Relaxed structures from a DFT study of these cases:
- a 2-atom Cu cluster on bare IrO2(110)
- a single Cu adatom on bare IrO2(110)
- a 3-atom Cu cluster on bare IrO2(110)
- a 4-atom Cu cluster on bare IrO2(110)
- a 5-atom Cu cluster on bare IrO2(110)
- a 6-atom Cu cluster on bare IrO2(110)

They can include metastable forms and reference structures, such as a clean host or a free molecule. Learned potentials proposed many of the starting structures, and made any amorphous part.

A slab (Cu3Ir36O72), relaxed in r2SCAN+rVV10 with the first 36 atoms held:
111
Lattice="11.395 0 0 -4.3741 10.5221 0 0 0 27.2" pbc="T T F"
O 0 0 2
O 8.767 1.754 2
O 6.139 3.507 2
O 3.51 5.261 2
O 0.882 7.015 2
O -1.746 8.768 2
O 2.398 0.748 3.21
Ir 4.383 0.877 3.21
Ir 10.081 0.877 3.21
O 6.369 1.006 3.21
O -0.23 2.501 3.21
Ir 1.755 2.63 3.21
Ir 7.453 2.63 3.21
O 3.741 2.76 3.21
O 8.536 4.255 3.21
Ir -0.873 4.384 3.21
Ir 4.824 4.384 3.21
O 1.112 4.514 3.21
O 5.908 6.008 3.21
Ir 2.196 6.138 3.21
Ir 7.894 6.138 3.21
O -1.516 6.267 3.21
O 3.28 7.762 3.21
Ir -0.432 7.892 3.21
Ir 5.266 7.892 3.21
O 7.251 8.021 3.21
O 0.652 9.516 3.21
Ir -3.06 9.645 3.21
Ir 2.638 9.645 3.21
O 4.623 9.775 3.21
O 0 0 4.419
O 8.767 1.754 4.419
O 6.139 3.507 4.419
O 3.51 5.261 4.419
O 0.882 7.015 4.419
O -1.746 8.768 4.419
O 4.253 0.701 5.126
O 1.633 2.449 5.129
O -0.986 4.197 5.126
O 7.794 5.978 5.123
O 5.147 7.713 5.119
O 2.527 9.49 5.122
O 6.745 1.574 6.286
Ir 3.03 1.704 6.349
O 4.115 3.327 6.29
Ir 0.409 3.453 6.35
O 1.491 5.078 6.29
Ir 9.178 5.205 6.337
O -1.137 6.834 6.287
Ir 6.542 6.963 6.332
O 7.625 8.589 6.29
Ir 3.919 8.713 6.332
O 5.003 10.338 6.29
Ir 1.282 10.474 6.336
O 1.948 0.078 6.444
Ir 8.732 1.7 6.366
O -0.677 1.829 6.443
Ir 6.1 3.453 6.365
O 8.088 3.583 6.433
Ir 3.474 5.207 6.374
O 5.461 5.335 6.423
Ir 0.845 6.959 6.364
O 2.829 7.091 6.422
Ir -1.784 8.717 6.367
O 0.203 8.845 6.432
Ir 6.985 10.469 6.378
O 7.955 6.222 7.539
O 5.266 7.888 7.54
O 2.691 9.734 7.536
O 4.432 0.957 7.563
O 1.806 2.707 7.578
O -0.819 4.46 7.564
O 8.689 1.648 8.318
O 6.051 3.37 8.316
O 3.427 5.137 8.339
O 0.783 6.881 8.315
O -1.819 8.656 8.32
O 6.94 10.402 8.343
Ir 7.818 5.991 9.437
Ir 2.523 9.524 9.432
Ir 4.275 0.753 9.473
Ir 1.664 2.499 9.494
O 8.46 4.118 9.532
Ir -0.951 4.24 9.474
Ir 4.761 4.25 9.55
O 5.844 5.87 9.485
Ir 2.093 6.029 9.546
O 3.169 7.653 9.464
Ir 5.172 7.763 9.503
O 0.55 9.396 9.532
O 4.505 9.654 9.535
O 2.297 0.619 9.584
Ir 9.965 0.749 9.55
O 6.264 0.879 9.599
O -0.314 2.361 9.586
Ir 7.361 2.496 9.551
O 3.649 2.641 9.641
O 1.033 4.386 9.642
O -1.598 6.125 9.599
Ir -0.525 7.757 9.551
O 7.177 7.869 9.555
Ir -3.138 9.49 9.554
O 8.669 1.622 10.722
O 6.081 3.412 10.72
O 0.815 6.928 10.719
O -1.831 8.631 10.723
O 3.526 5.287 10.796
O 6.834 10.247 10.801
Cu 4.411 6.713 11.645
Cu 5.854 8.868 11.647
Cu 4.755 8.047 13.459

A slab (Cu3Ir36O72), relaxed in r2SCAN+rVV10 with the first 36 atoms held:
111
Lattice="11.395 0 0 -4.3741 10.5221 0 0 0 27.2" pbc="T T F"
O 0 0 2
O 8.767 1.754 2
O 6.139 3.507 2
O 3.51 5.261 2
O 0.882 7.015 2
O -1.746 8.768 2
O 2.398 0.748 3.21
Ir 4.383 0.877 3.21
Ir 10.081 0.877 3.21
O 6.369 1.006 3.21
O -0.23 2.501 3.21
Ir 1.755 2.63 3.21
Ir 7.453 2.63 3.21
O 3.741 2.76 3.21
O 8.536 4.255 3.21
Ir -0.873 4.384 3.21
Ir 4.824 4.384 3.21
O 1.112 4.514 3.21
O 5.908 6.008 3.21
Ir 2.196 6.138 3.21
Ir 7.894 6.138 3.21
O -1.516 6.267 3.21
O 3.28 7.762 3.21
Ir -0.432 7.892 3.21
Ir 5.266 7.892 3.21
O 7.251 8.021 3.21
O 0.652 9.516 3.21
Ir -3.06 9.645 3.21
Ir 2.638 9.645 3.21
O 4.623 9.775 3.21
O 0 0 4.419
O 8.767 1.754 4.419
O 6.139 3.507 4.419
O 3.51 5.261 4.419
O 0.882 7.015 4.419
O -1.746 8.768 4.419
O 4.253 0.664 5.125
O 1.637 2.442 5.122
O -1.011 4.176 5.117
O 7.764 5.955 5.121
O 5.117 7.689 5.125
O 2.496 9.435 5.129
O 6.738 1.556 6.278
Ir 3.031 1.684 6.336
O 4.111 3.312 6.272
Ir 0.395 3.441 6.33
O 1.476 5.067 6.277
Ir 9.165 5.192 6.33
O -1.145 6.816 6.277
Ir 6.529 6.952 6.335
O 7.618 8.575 6.273
Ir 3.903 8.704 6.348
O 4.988 10.328 6.278
Ir 1.281 10.453 6.349
O 1.94 0.061 6.442
Ir 8.72 1.685 6.371
O -0.687 1.813 6.433
Ir 6.092 3.437 6.362
O 8.075 3.569 6.431
Ir 3.463 5.195 6.366
O 5.449 5.323 6.441
Ir 0.836 6.947 6.376
Ir -1.791 8.7 6.365
Ir 6.973 10.453 6.363
O 2.821 7.078 6.455
O 0.195 8.829 6.455
O 1.817 2.715 7.538
O -0.878 4.372 7.537
O 7.947 6.228 7.534
O 4.436 0.952 7.563
O 5.313 7.97 7.562
O 2.685 9.719 7.577
O 8.662 1.598 8.335
O 6.018 3.343 8.312
O 3.416 5.12 8.317
O 0.781 6.865 8.341
O -1.843 8.634 8.315
O 6.912 10.354 8.313
Ir 1.657 2.45 9.433
Ir 7.755 5.985 9.427
O 2.3 0.578 9.527
Ir 4.284 0.7 9.471
Ir 9.996 0.712 9.546
O -0.317 2.331 9.479
Ir 7.327 2.491 9.542
O 8.402 4.114 9.452
Ir -0.99 4.225 9.497
Ir 4.708 4.217 9.547
O 5.783 5.856 9.528
O -1.657 6.115 9.53
Ir -0.57 7.731 9.548
Ir 5.134 7.736 9.47
Ir -3.175 9.478 9.547
Ir 2.524 9.482 9.491
O 6.268 0.847 9.64
O 3.636 2.585 9.597
O 1.016 4.33 9.556
Ir 2.095 5.95 9.552
O 3.156 7.602 9.58
O 7.124 7.863 9.597
O 0.546 9.344 9.582
O 4.51 9.624 9.638
O 6.05 3.389 10.715
O 3.403 5.09 10.72
O -1.869 8.602 10.718
O 6.941 10.394 10.717
O 8.761 1.75 10.792
O 0.671 6.703 10.798
Cu 9.634 3.189 11.634
Cu -0.326 5.33 11.637
Cu -1.558 4.606 13.397

A slab (Cu3Ir36O72), relaxed in r2SCAN+rVV10 with the first 36 atoms held:
111
Lattice="11.395 0 0 -4.3741 10.5221 0 0 0 27.2" pbc="T T F"
O 0 0 2
O 8.767 1.754 2
O 6.139 3.507 2
O 3.51 5.261 2
O 0.882 7.015 2
O -1.746 8.768 2
O 2.398 0.748 3.21
Ir 4.383 0.877 3.21
Ir 10.081 0.877 3.21
O 6.369 1.006 3.21
O -0.23 2.501 3.21
Ir 1.755 2.63 3.21
Ir 7.453 2.63 3.21
O 3.741 2.76 3.21
O 8.536 4.255 3.21
Ir -0.873 4.384 3.21
Ir 4.824 4.384 3.21
O 1.112 4.514 3.21
O 5.908 6.008 3.21
Ir 2.196 6.138 3.21
Ir 7.894 6.138 3.21
O -1.516 6.267 3.21
O 3.28 7.762 3.21
Ir -0.432 7.892 3.21
Ir 5.266 7.892 3.21
O 7.251 8.021 3.21
O 0.652 9.516 3.21
Ir -3.06 9.645 3.21
Ir 2.638 9.645 3.21
O 4.623 9.775 3.21
O 0 0 4.419
O 8.767 1.754 4.419
O 6.139 3.507 4.419
O 3.51 5.261 4.419
O 0.882 7.015 4.419
O -1.746 8.768 4.419
O 4.279 0.687 5.12
O 1.634 2.439 5.112
O -1.009 4.201 5.115
O 7.75 5.956 5.126
O 5.119 7.681 5.13
O 2.502 9.421 5.127
O 6.742 1.558 6.282
Ir 3.031 1.69 6.32
O 4.109 3.315 6.276
Ir 0.398 3.446 6.318
O 1.484 5.066 6.271
Ir 9.161 5.202 6.33
O -1.147 6.824 6.27
O 7.616 8.577 6.275
O 4.99 10.328 6.284
Ir 1.291 10.452 6.342
O 1.944 0.064 6.423
Ir 8.721 1.688 6.368
O -0.689 1.82 6.41
Ir 6.093 3.442 6.371
O 8.079 3.576 6.438
Ir 3.467 5.195 6.378
Ir 0.839 6.95 6.366
Ir 6.53 6.955 6.352
Ir -1.793 8.703 6.362
Ir 3.91 8.702 6.356
O 0.196 8.834 6.443
Ir 6.974 10.456 6.365
O 5.451 5.327 6.46
O 2.825 7.077 6.46
O 4.448 0.967 7.542
O 1.758 2.615 7.513
O -0.83 4.462 7.511
O 7.952 6.232 7.567
O 5.321 7.979 7.588
O 2.695 9.726 7.581
O 8.641 1.597 8.329
O 6.031 3.364 8.329
O 3.411 5.112 8.345
O 0.785 6.891 8.316
O -1.856 8.604 8.315
O 6.909 10.338 8.321
O -0.343 2.353 9.288
Ir 4.292 0.71 9.437
O 2.312 0.59 9.469
Ir 9.984 0.729 9.52
Ir 1.645 2.482 9.477
O 8.409 4.126 9.53
Ir -1.008 4.238 9.464
O 0.977 4.375 9.47
Ir 2.061 5.99 9.545
Ir 7.765 5.997 9.475
Ir 5.151 7.74 9.501
O 0.555 9.357 9.521
Ir -3.14 9.49 9.549
Ir 2.54 9.483 9.493
O 6.273 0.849 9.642
Ir 7.339 2.506 9.565
O 3.647 2.585 9.574
Ir 4.712 4.205 9.573
O 5.782 5.86 9.575
O -1.636 6.111 9.634
O 3.174 7.598 9.578
Ir -0.545 7.731 9.554
O 7.141 7.882 9.645
O 4.521 9.63 9.678
O 6.043 3.376 10.739
O 0.766 6.853 10.722
O -1.819 8.661 10.721
O 8.788 1.752 10.792
O 3.27 4.96 10.813
O 7.005 10.51 10.785
Cu 0.807 1.535 11.596
Cu 10.129 2.864 11.562
Cu 2.045 3.632 11.595

A slab (Cu3Ir36O72), relaxed in r2SCAN+rVV10 with the first 36 atoms held:
111
Lattice="11.395 0 0 -4.3741 10.5221 0 0 0 27.2" pbc="T T F"
O 0 0 2
O 8.767 1.754 2
O 6.139 3.507 2
O 3.51 5.261 2
O 0.882 7.015 2
O -1.746 8.768 2
O 2.398 0.748 3.21
Ir 4.383 0.877 3.21
Ir 10.081 0.877 3.21
O 6.369 1.006 3.21
O -0.23 2.501 3.21
Ir 1.755 2.63 3.21
Ir 7.453 2.63 3.21
O 3.741 2.76 3.21
O 8.536 4.255 3.21
Ir -0.873 4.384 3.21
Ir 4.824 4.384 3.21
O 1.112 4.514 3.21
O 5.908 6.008 3.21
Ir 2.196 6.138 3.21
Ir 7.894 6.138 3.21
O -1.516 6.267 3.21
O 3.28 7.762 3.21
Ir -0.432 7.892 3.21
Ir 5.266 7.892 3.21
O 7.251 8.021 3.21
O 0.652 9.516 3.21
Ir -3.06 9.645 3.21
Ir 2.638 9.645 3.21
O 4.623 9.775 3.21
O 0 0 4.419
O 8.767 1.754 4.419
O 6.139 3.507 4.419
O 3.51 5.261 4.419
O 0.882 7.015 4.419
O -1.746 8.768 4.419
O 4.271 0.682 5.123
O 1.634 2.44 5.119
O -1.003 4.198 5.119
O 7.757 5.96 5.123
O 5.119 7.682 5.127
O 2.501 9.43 5.127
O 6.743 1.56 6.279
Ir 3.032 1.693 6.331
O 4.113 3.316 6.273
Ir 0.402 3.448 6.331
O 1.483 5.069 6.275
Ir 9.166 5.203 6.331
O -1.145 6.824 6.273
Ir 6.532 6.956 6.346
O 7.619 8.579 6.279
O 4.993 10.329 6.283
Ir 1.288 10.456 6.346
O 1.946 0.067 6.434
Ir 8.724 1.688 6.367
O -0.684 1.821 6.411
Ir 6.096 3.442 6.367
O 8.082 3.576 6.434
Ir 3.469 5.196 6.368
O 5.454 5.327 6.446
Ir 0.838 6.952 6.368
Ir -1.79 8.704 6.367
Ir 3.91 8.706 6.352
O 0.197 8.835 6.446
Ir 6.977 10.457 6.367
O 2.825 7.08 6.453
O 1.802 2.671 7.531
O -0.854 4.442 7.531
O 4.447 0.969 7.558
O 7.954 6.232 7.558
O 5.323 7.982 7.577
O 2.699 9.733 7.577
O 8.636 1.586 8.323
O 6.021 3.35 8.321
O 3.424 5.12 8.321
O 0.785 6.88 8.321
O -1.846 8.6 8.321
O 6.916 10.337 8.324
O -0.336 2.342 9.248
O 2.311 0.584 9.502
Ir 4.287 0.717 9.46
Ir 9.98 0.726 9.514
Ir 1.651 2.461 9.491
O 8.419 4.112 9.502
Ir -0.989 4.222 9.491
O 1.02 4.375 9.527
O 5.799 5.861 9.522
Ir 2.111 6.01 9.532
Ir 7.783 5.987 9.46
O 3.185 7.62 9.54
Ir 5.163 7.743 9.488
O 0.558 9.358 9.522
Ir 2.54 9.493 9.488
O 6.268 0.855 9.648
Ir 7.33 2.5 9.551
O 3.635 2.594 9.648
Ir 4.71 4.223 9.562
O -1.629 6.106 9.648
Ir -0.537 7.724 9.563
O 7.15 7.869 9.648
Ir -3.133 9.482 9.551
O 4.525 9.627 9.679
O 6.059 3.404 10.725
O 3.371 5.091 10.734
O 0.779 6.82 10.734
O -1.811 8.655 10.725
O 8.743 1.722 10.78
O 7.001 10.489 10.78
Cu 0.73 3.946 11.542
Cu 0.605 1.552 11.602
Cu 9.965 2.909 11.603

A slab (Cu3Ir36O72), relaxed in r2SCAN+rVV10 with the first 36 atoms held:
111
Lattice="11.395 0 0 -4.3741 10.5221 0 0 0 27.2" pbc="T T F"
O 0 0 2
O 8.767 1.754 2
O 6.139 3.507 2
O 3.51 5.261 2
O 0.882 7.015 2
O -1.746 8.768 2
O 2.398 0.748 3.21
Ir 4.383 0.877 3.21
Ir 10.081 0.877 3.21
O 6.369 1.006 3.21
O -0.23 2.501 3.21
Ir 1.755 2.63 3.21
Ir 7.453 2.63 3.21
O 3.741 2.76 3.21
O 8.536 4.255 3.21
Ir -0.873 4.384 3.21
Ir 4.824 4.384 3.21
O 1.112 4.514 3.21
O 5.908 6.008 3.21
Ir 2.196 6.138 3.21
Ir 7.894 6.138 3.21
O -1.516 6.267 3.21
O 3.28 7.762 3.21
Ir -0.432 7.892 3.21
Ir 5.266 7.892 3.21
O 7.251 8.021 3.21
O 0.652 9.516 3.21
Ir -3.06 9.645 3.21
Ir 2.638 9.645 3.21
O 4.623 9.775 3.21
O 0 0 4.419
O 8.767 1.754 4.419
O 6.139 3.507 4.419
O 3.51 5.261 4.419
O 0.882 7.015 4.419
O -1.746 8.768 4.419
O 4.536 1.106 5.117
O 1.888 2.838 5.121
O -0.735 4.611 5.124
O 8.044 6.363 5.127
O 5.422 8.107 5.124
O 2.778 9.847 5.121
Ir 5.743 0.073 6.33
O 2.037 0.199 6.275
Ir 3.119 1.823 6.33
O -0.598 1.953 6.271
Ir 0.482 3.581 6.334
O 8.169 3.709 6.277
Ir -2.143 5.334 6.347
O 5.545 5.46 6.277
Ir 6.63 7.083 6.347
O 2.915 7.212 6.271
Ir 4.003 8.835 6.334
O 0.284 8.972 6.275
Ir 0.049 0.07 6.367
O 6.832 1.695 6.435
Ir 8.815 1.827 6.364
O 4.199 3.452 6.435
Ir 6.187 3.579 6.373
O 1.571 5.203 6.444
Ir 3.56 5.334 6.364
Ir 0.928 7.087 6.367
Ir -1.698 8.84 6.378
O 5.083 10.463 6.444
O -1.057 6.957 6.456
O 7.712 8.709 6.456
O 4.387 0.882 7.541
O 1.684 2.534 7.535
O 2.576 9.543 7.535
O -0.932 4.302 7.56
O 7.841 6.059 7.575
O 5.212 7.806 7.56
O 0.094 0.146 8.318
O 8.888 1.924 8.314
O 6.247 3.67 8.339
O 3.621 5.439 8.314
O 0.981 7.158 8.318
O -1.64 8.927 8.344
Ir 1.853 2.82 9.427
Ir 2.774 9.809 9.427
O 2.493 0.94 9.543
Ir 4.496 1.047 9.502
Ir 10.198 1.051 9.548
O 6.5 1.156 9.465
Ir 7.579 2.777 9.546
O 3.828 2.939 9.463
Ir -0.772 4.569 9.465
Ir 4.911 4.558 9.546
O 1.212 4.692 9.52
Ir 2.312 6.314 9.548
Ir 8.008 6.309 9.487
Ir 5.397 8.056 9.465
O 0.792 9.678 9.544
O 4.749 9.935 9.52
O -0.126 2.683 9.591
O 8.639 4.421 9.63
O 6.022 6.167 9.63
O -1.409 6.447 9.574
O 3.407 7.929 9.591
Ir -0.291 8.06 9.552
O 7.376 8.188 9.575
Ir -2.959 9.84 9.552
O 0.108 0.175 10.719
O 8.859 1.881 10.716
O 3.593 5.395 10.716
O 1.002 7.182 10.719
O 6.146 3.519 10.793
O -1.532 9.089 10.799
Cu 5.214 2.127 11.644
Cu -0.596 10.497 11.647
Cu 4.476 1.062 13.515

A slab (Cu3Ir36O72), relaxed in r2SCAN+rVV10 with the first 36 atoms held:
111
Lattice="11.395 0 0 -4.3741 10.5221 0 0 0 27.2" pbc="T T F"
O 0 0 2
O 8.767 1.754 2
O 6.139 3.507 2
O 3.51 5.261 2
O 0.882 7.015 2
O -1.746 8.768 2
O 2.398 0.748 3.21
Ir 4.383 0.877 3.21
Ir 10.081 0.877 3.21
O 6.369 1.006 3.21
O -0.23 2.501 3.21
Ir 1.755 2.63 3.21
Ir 7.453 2.63 3.21
O 3.741 2.76 3.21
O 8.536 4.255 3.21
Ir -0.873 4.384 3.21
Ir 4.824 4.384 3.21
O 1.112 4.514 3.21
O 5.908 6.008 3.21
Ir 2.196 6.138 3.21
Ir 7.894 6.138 3.21
O -1.516 6.267 3.21
O 3.28 7.762 3.21
Ir -0.432 7.892 3.21
Ir 5.266 7.892 3.21
O 7.251 8.021 3.21
O 0.652 9.516 3.21
Ir -3.06 9.645 3.21
Ir 2.638 9.645 3.21
O 4.623 9.775 3.21
O 0 0 4.419
O 8.767 1.754 4.419
O 6.139 3.507 4.419
O 3.51 5.261 4.419
O 0.882 7.015 4.419
O -1.746 8.768 4.419
O 4.251 0.66 5.125
O 1.631 2.434 5.121
O -1.02 4.162 5.117
O 7.76 5.946 5.121
O 5.115 7.686 5.125
O 2.493 9.43 5.128
O 6.743 1.563 6.278
Ir 3.035 1.691 6.337
O 4.115 3.319 6.272
Ir 0.399 3.448 6.332
O 1.481 5.074 6.275
Ir 9.17 5.199 6.331
O -1.14 6.822 6.275
Ir 6.535 6.96 6.336
O 7.623 8.582 6.272
Ir 3.908 8.711 6.349
O 4.993 10.335 6.278
Ir 1.286 10.46 6.349
O 1.946 0.07 6.443
Ir 8.725 1.693 6.373
O -0.681 1.82 6.435
Ir 6.097 3.445 6.363
O 8.08 3.577 6.434
Ir 3.468 5.202 6.366
O 5.455 5.331 6.443
Ir 0.842 6.954 6.377
Ir -1.786 8.707 6.366
Ir 6.978 10.46 6.364
O 2.826 7.085 6.455
O 0.2 8.837 6.455
O 1.834 2.738 7.541
O -0.867 4.389 7.542
O 7.963 6.253 7.537
O 4.449 0.971 7.564
O 5.326 7.989 7.564
O 2.697 9.736 7.579
O 8.67 1.61 8.338
O 6.027 3.356 8.313
O 3.426 5.133 8.318
O 0.789 6.876 8.343
O -1.834 8.647 8.317
O 6.921 10.367 8.314
Ir 1.666 2.464 9.434
Ir 7.766 5.997 9.429
O 2.309 0.591 9.523
Ir 4.293 0.714 9.47
Ir 10.006 0.725 9.547
O -0.308 2.345 9.478
Ir 7.337 2.505 9.544
O 8.413 4.127 9.456
Ir -0.979 4.238 9.502
Ir 4.718 4.231 9.548
O 5.793 5.87 9.524
O -1.646 6.129 9.537
Ir -0.561 7.746 9.549
Ir 5.145 7.749 9.469
Ir -3.165 9.492 9.548
Ir 2.535 9.495 9.491
O 6.278 0.862 9.638
O 3.647 2.6 9.598
O 1.026 4.344 9.559
Ir 2.107 5.965 9.553
O 3.166 7.616 9.577
O 7.135 7.876 9.598
O 0.557 9.358 9.578
O 4.52 9.637 9.637
O 6.06 3.402 10.716
O 3.414 5.107 10.72
O -1.855 8.619 10.719
O 6.95 10.408 10.717
O 8.771 1.763 10.794
O 0.682 6.718 10.802
Cu 9.653 3.191 11.641
Cu -0.302 5.339 11.645
Cu -1.439 4.547 13.443

A slab (Cu3Ir36O72), relaxed in RPBE with the first 36 atoms held:
111
Lattice="11.395 0 0 -4.3741 10.5221 0 0 0 27.2" pbc="T T F"
O 0 0 2
O 8.767 1.754 2
O 6.139 3.507 2
O 3.51 5.261 2
O 0.882 7.015 2
O -1.746 8.768 2
O 2.398 0.748 3.21
Ir 4.383 0.877 3.21
Ir 10.081 0.877 3.21
O 6.369 1.006 3.21
O -0.23 2.501 3.21
Ir 1.755 2.63 3.21
Ir 7.453 2.63 3.21
O 3.741 2.76 3.21
O 8.536 4.255 3.21
Ir -0.873 4.384 3.21
Ir 4.824 4.384 3.21
O 1.112 4.514 3.21
O 5.908 6.008 3.21
Ir 2.196 6.138 3.21
Ir 7.894 6.138 3.21
O -1.516 6.267 3.21
O 3.28 7.762 3.21
Ir -0.432 7.892 3.21
Ir 5.266 7.892 3.21
O 7.251 8.021 3.21
O 0.652 9.516 3.21
Ir -3.06 9.645 3.21
Ir 2.638 9.645 3.21
O 4.623 9.775 3.21
O 0 0 4.419
O 8.767 1.754 4.419
O 6.139 3.507 4.419
O 3.51 5.261 4.419
O 0.882 7.015 4.419
O -1.746 8.768 4.419
O 4.272 0.682 5.175
O 1.634 2.437 5.17
O -1.01 4.195 5.17
O 7.752 5.961 5.18
O 5.127 7.693 5.188
O 2.509 9.433 5.185
O 4.117 3.325 6.35
O 1.491 5.076 6.343
O -1.14 6.834 6.342
O 6.748 1.568 6.356
Ir 3.038 1.704 6.411
Ir 8.731 1.702 6.437
Ir 0.408 3.462 6.409
Ir 6.103 3.455 6.44
Ir 3.477 5.208 6.448
Ir 9.171 5.215 6.417
Ir 0.848 6.963 6.436
Ir 6.538 6.968 6.44
O 7.623 8.588 6.351
Ir -1.784 8.717 6.431
Ir 3.919 8.715 6.446
O 4.997 10.339 6.36
Ir 1.299 10.464 6.429
Ir 6.983 10.471 6.436
O 1.952 0.079 6.5
O -0.678 1.836 6.489
O 8.09 3.59 6.512
O 5.462 5.341 6.535
O 2.835 7.092 6.535
O 0.205 8.848 6.519
O -0.83 4.469 7.638
O 4.451 0.968 7.667
O 1.771 2.636 7.653
O 7.952 6.233 7.69
O 5.321 7.977 7.717
O 2.696 9.727 7.709
O 0.812 6.923 8.444
O -1.832 8.641 8.443
O 8.666 1.629 8.457
O 6.057 3.398 8.458
O 3.438 5.15 8.47
O 6.93 10.374 8.45
O -0.315 2.389 9.508
Ir 4.322 0.748 9.614
O 2.342 0.627 9.673
Ir 10.009 0.767 9.702
Ir 1.676 2.519 9.679
Ir 7.364 2.539 9.744
Ir 4.742 4.248 9.75
O 8.434 4.163 9.73
Ir -0.98 4.268 9.662
O 1.002 4.41 9.676
Ir 2.091 6.027 9.723
Ir 7.794 6.035 9.656
Ir -0.518 7.768 9.733
Ir 5.179 7.78 9.688
O 0.583 9.396 9.733
Ir -3.114 9.528 9.727
Ir 2.568 9.52 9.68
O 3.678 2.621 9.774
O 5.812 5.9 9.788
O -1.611 6.144 9.835
O 3.203 7.637 9.791
O 6.298 0.883 9.856
O 7.167 7.917 9.857
O 4.548 9.667 9.888
O 0.795 6.896 10.933
O -1.795 8.693 10.932
O 0 0.008 10.997
O 8.799 1.774 11.006
O 6.07 3.412 10.952
O 3.317 5.021 11.024
Cu 0.825 1.572 11.898
Cu 10.094 2.989 11.866
Cu 2.109 3.655 11.899

A slab (Cu3Ir36O72), relaxed in PBEsol with the first 36 atoms held:
111
Lattice="11.395 0 0 -4.3741 10.5221 0 0 0 27.2" pbc="T T F"
O 0 0 2
O 8.767 1.754 2
O 6.139 3.507 2
O 3.51 5.261 2
O 0.882 7.015 2
O -1.746 8.768 2
O 2.398 0.748 3.21
Ir 4.383 0.877 3.21
Ir 10.081 0.877 3.21
O 6.369 1.006 3.21
O -0.23 2.501 3.21
Ir 1.755 2.63 3.21
Ir 7.453 2.63 3.21
O 3.741 2.76 3.21
O 8.536 4.255 3.21
Ir -0.873 4.384 3.21
Ir 4.824 4.384 3.21
O 1.112 4.514 3.21
O 5.908 6.008 3.21
Ir 2.196 6.138 3.21
Ir 7.894 6.138 3.21
O -1.516 6.267 3.21
O 3.28 7.762 3.21
Ir -0.432 7.892 3.21
Ir 5.266 7.892 3.21
O 7.251 8.021 3.21
O 0.652 9.516 3.21
Ir -3.06 9.645 3.21
Ir 2.638 9.645 3.21
O 4.623 9.775 3.21
O 0 0 4.419
O 8.767 1.754 4.419
O 6.139 3.507 4.419
O 3.51 5.261 4.419
O 0.882 7.015 4.419
O -1.746 8.768 4.419
O 4.262 0.663 5.13
O 1.623 2.422 5.125
O -1.022 4.179 5.126
O 7.74 5.943 5.137
O 5.114 7.674 5.143
O 2.496 9.413 5.14
O 6.742 1.559 6.285
Ir 3.032 1.688 6.322
O 4.111 3.315 6.277
Ir 0.398 3.447 6.321
O 1.484 5.067 6.272
Ir 9.16 5.202 6.332
O -1.147 6.824 6.273
O 7.616 8.578 6.278
O 4.991 10.329 6.287
Ir 1.291 10.45 6.345
O 1.942 0.061 6.429
Ir 8.721 1.689 6.37
O -0.691 1.818 6.414
Ir 6.094 3.442 6.373
O 8.078 3.574 6.443
Ir 3.467 5.195 6.38
Ir 0.839 6.95 6.369
Ir 6.529 6.954 6.355
Ir -1.793 8.703 6.365
Ir 3.909 8.702 6.359
Ir 6.974 10.457 6.368
O 5.45 5.325 6.465
O 2.825 7.075 6.464
O 0.195 8.831 6.45
O 4.449 0.964 7.536
O 1.762 2.619 7.515
O -0.835 4.463 7.509
O 7.947 6.228 7.561
O 5.317 7.972 7.584
O 2.693 9.72 7.577
O 8.645 1.602 8.334
O 6.037 3.375 8.337
O 0.795 6.901 8.324
O -1.851 8.611 8.323
O 6.914 10.345 8.328
O 3.418 5.122 8.35
O -0.339 2.359 9.291
Ir 4.3 0.712 9.445
O 2.326 0.595 9.492
Ir 9.986 0.734 9.524
Ir 1.652 2.485 9.475
Ir -1.007 4.24 9.475
O 0.974 4.376 9.474
Ir 2.066 5.993 9.55
Ir 7.767 6.002 9.486
Ir 5.155 7.746 9.512
Ir 2.546 9.486 9.505
Ir 7.343 2.51 9.569
O 3.652 2.583 9.585
O 8.412 4.137 9.555
Ir 4.715 4.212 9.578
O 5.789 5.871 9.614
O -1.637 6.109 9.65
O 3.182 7.608 9.618
Ir -0.541 7.735 9.559
O 0.565 9.367 9.564
Ir -3.137 9.495 9.554
O 6.276 0.849 9.661
O 7.141 7.882 9.666
O 4.524 9.632 9.693
O 6.044 3.373 10.739
O 0.764 6.853 10.721
O -1.819 8.655 10.721
O 8.787 1.755 10.785
O 3.265 4.951 10.808
O 7.011 10.518 10.781
Cu 0.792 1.549 11.597
Cu 10.121 2.886 11.559
Cu 2.049 3.624 11.6
